## orthorhombic La$_{11}$Ag$_{4}$Al$_{9}$ [Cmmm]
DFT-r2SCAN results
mean atoms-in-molecules (AIM) charge on La: 1.16 e
mean atoms-in-molecules (AIM) charge on Ag: -1.20 e
mean atoms-in-molecules (AIM) charge on Al: -0.88 e